Computed values

With DFT (r2SCAN), we obtain for RhMnP4 (110) (space group P2/m) (film 9.7 angstroms in thickness) a density of states N(E) averaged over approximately E_F ± 0.2 eV of 0.311 states/eV per atom, a spin polarization ratio near the Fermi energy of -14.50 % and a maximum site-projected spin moment of 3.160 μ_B.

With RPBE+D3, we obtain for AlLiSi (001) (space group P4/nmm) (film 13.2 angstroms in thickness) a work function φ of 2.84 eV.

With DFT (r2SCAN), we obtain for PtRu2 (space group R32) a density of states N(E) averaged over approximately E_F ± 0.4 eV of 1.101 states/eV per atom.

Calculations on the (010) surface of zirconium germanate (ZrGeO4) (space group Cmmm) (film 13.4 angstroms in thickness) with DFT (PBEsol) yield an E_vac − E_VBM of 7.39 eV.

Calculations on GeSi4C (space group P3m1) with DFT (PBE) yield a θ_D from elastic constants of 594.1 K.

Calculations on I substituting for Te (ITe) (site 1 of 4) in Mo3WSe4Te4 (space group P3m1) (substituted fraction x = 1/12) with PBE+D3(BJ) yield a unit cell dimension a of 3.382 angstrom, a cell parameter along the c axis of 26.49 angstrom, an average of the 3 shortest interatomic distances from the doping site of 2.740 angstrom and a relative change in volume per atom of -0.028 %.

With PBE+D3(BJ), we obtain for the (11-20) surface of Ga2NP (space group P3m1) (7.0 Å film) an EA of 4.18 eV.

With DFT (PBEsol), we obtain for the (010) surface of Pb3HgSeTe3 (space group Amm2) (6.1 Å film) an average nearest-neighbor distance ⟨d_NN⟩ of 2.816 angstrom, a film thickness measured between the outermost atomic centers of 5.369 angstrom and a min. internuclear distance of 2.744 angstrom.